First-principles data

tetragonal GeSi<sub>5</sub> (I-4m2, no. 119) by HSE06@PBE → theoretical E<sub>gap</sub> 1.07 eV